YCoGe in Pnma, (101) surface, YGe termination above Y by DFT (r2SCAN) => surface energy 1.13 J/m²
hcp Re, (10-11) surface, Re termination above Re by DFT (r2SCAN) => surface energy 3.58 J/m²
Co5Al4Si in P4/mmm, (110) surface, Co5Al4Si termination above Co5Al4Si by DFT (r2SCAN) => surface energy 2.13 J/m²
BaLaAgSe2S in Cmcm, (011) surface, Ag termination above Se by r²SCAN+rVV10 => surface energy 0.62 J/m²
LaRhSn2 in Cmcm, (150) surface, 2 Rh termination above Sn by DFT (r2SCAN) => surface energy 0.85 J/m²
Sr2Ca2As2O in I4/mmm, (116) surface, a half layer of Ca termination above As by r²SCAN+rVV10 => surface energy 1.15 J/m²
MgHfO3 in R3c, (11-20) surface, a half layer of O termination above O, a half layer of O and Mg2Hf2 by DFT (r2SCAN) => surface energy 1.85 J/m²
ScMgPd2Ga2 in P-3m1, (10-10) surface, PdGa termination above ScMg by DFT (r2SCAN) => surface energy 1.63 J/m²
langasite-type Ca3Al3NbSi2O14, (10-10) surface, O termination above Ca by DFT (r2SCAN) => surface energy 1.12 J/m²
Ni2MnGa in I4/mmm, (112) surface, Ni2MnGa termination above Ni2MnGa by DFT (r2SCAN) => surface energy 1.68 J/m²
La2Rh3Al9 in Cmcm, (100) surface, ending in LaRhAl2 over Al by DFT (r2SCAN) => surface energy 1.42 J/m²
TeO2 in Ima2, (010) surface, O termination above TeO2 by DFT (r2SCAN) => surface energy 0.38 J/m²
AuInSe2 in I-42m, (105) surface, Se termination above Au and In by r²SCAN+rVV10 => surface energy 0.37 J/m²
vacancy-ordered double perovskite Rb2TeI6 in P4/mnc, (100) surface, I termination above I and Rb2TeI2 by r²SCAN+rVV10 => surface energy 0.17 J/m²
MnCuAs in Pnma, (210) surface, As termination above Mn by DFT (r2SCAN) => surface energy 0.67 J/m²
delafossite CuTaN2 in R-3m, (01-18) surface, ending in N over CuTa by DFT (r2SCAN) => surface energy 1.38 J/m²
Hf2NbC3 in P-3m1, (0001) surface, a half layer of Nb termination above C by DFT (r2SCAN) => surface energy 4.00 J/m²
Ca2CoRhO6 in P-1, (010) surface, ending in half a plane of Co over O by DFT (r2SCAN) => surface energy 1.20 J/m²
K2PdBr4 in P4/mmm, (110) surface, a half layer of K termination above Br by r²SCAN+rVV10 => surface energy 0.33 J/m²
Ba6O5F in C2/m, (131) surface, Ba6O5F termination above Ba6O5F by DFT (r2SCAN) => surface energy 0.35 J/m²
BaMg4Sn2 in P4_2/mnm, (100) surface, Sn termination above Mg by DFT (r2SCAN) => surface energy 0.73 J/m²
Sr2RuO5 in Pnma, (101) surface, ending in 2 O over Sr, O and Sr2RuO3 by DFT (r2SCAN) => surface energy 0.49 J/m²
ScPdGa2 in Cmcm, (010) surface, ending in Sc over 2 Ga by DFT (r2SCAN) => surface energy 1.32 J/m²
AgZrO(AsO4) in C2/c, (110) surface, ending in Ag (out of AgAs) over O, As (out of AgAs) and O by DFT (r2SCAN) => surface energy 0.86 J/m²